[r2SCAN+rVV10] monoclinic InGa3N4(010) [wurtzite (11-20)]/cubic BaTe(100) interface: work of separation = 0.72 J/m², shortest distance across = 2.81 Å, interface dipole = 0.64 eV
[r2SCAN+rVV10] tetragonal TiAl(101)/hexagonal SrAg5(0001) interface: work of separation = 2.55 J/m², shortest distance across = 2.72 Å, contact potential = 0.24 eV
[r2SCAN+rVV10] cubic YSb(100)/hexagonal NbSe2(0001) interface: work of separation = 0.72 J/m², shortest distance across = 2.95 Å, contact potential = -1.69 eV
[r2SCAN+rVV10] InSe(0001) (P63/mmc)/orthorhombic Al4CO4(110) interface: work of separation = 0.24 J/m², shortest distance across = 2.78 Å, interface dipole = -0.48 eV
[r2SCAN+rVV10] cubic Co2MnAl(110)/cubic BAs(110) interface (remark: this method failed a lab check: work of separation): work of separation = 2.78 J/m²
[r2SCAN+rVV10] cubic ZnS(110)/rhombohedral CaCO3(21-34) interface: work of separation = 0.50 J/m², shortest distance across = 2.02 Å, interface dipole = 1.17 eV
[r2SCAN+rVV10] monoclinic Ta2Se3(10-1)/orthorhombic RbO(001) interface (remark: this method failed a lab check: work of separation): work of separation = 0.46 J/m²
[r2SCAN+rVV10] rhombohedral CuCrO2(1-102)/cubic CdSe(100) interface: work of separation = 0.76 J/m², shortest distance across = 2.26 Å, interface dipole = -0.09 eV
[r2SCAN+rVV10] Rh(001) in contact with WO3(−101) (remark: this method failed a lab check: a work of adhesion's change between two substrates): work of separation = 0.91 J/m², work of adhesion (at most twice the metal's surface energy) = 0.91 J/m², contact angle = 135 degrees
[r2SCAN+rVV10] tetragonal MgH2(110)/monoclinic Ba2ZnO3(010) interface: work of separation = 0.30 J/m², shortest distance across = 2.94 Å, interface dipole = 0.46 eV
[r2SCAN+rVV10] Fm-3m YB12(110) on P2/c InNbO4(110) (remark: this method failed a lab check: work of separation): work of separation = 2.43 J/m²
[r2SCAN+rVV10] orthorhombic PdS2(001)/orthorhombic SiB3(110) interface: work of separation = 1.58 J/m², shortest distance across = 1.88 Å, interface dipole = 0.43 eV
[r2SCAN+rVV10] hexagonal Pm(0001)/orthorhombic SrSn(001) interface: work of separation = 1.54 J/m², shortest distance across = 3.14 Å, contact potential = -0.08 eV
[r2SCAN+rVV10] cubic InAs(110)/cubic CsPbCl3(100) interface: work of separation = 0.42 J/m², shortest distance across = 2.55 Å, interface dipole = 0.80 eV
[r2SCAN+rVV10] TiN(001) in contact with VSi-terminated V3Si(001): work of separation = 2.56 J/m², work of adhesion (at most twice the metal's surface energy) = 2.56 J/m², contact angle = 64 degrees, spacing = 2.04 Å
[r2SCAN+rVV10] cubic Pd(111)/rhombohedral Ge4As2Te7(0001) interface (remark: this method failed a lab check: work of separation): work of separation = 1.98 J/m²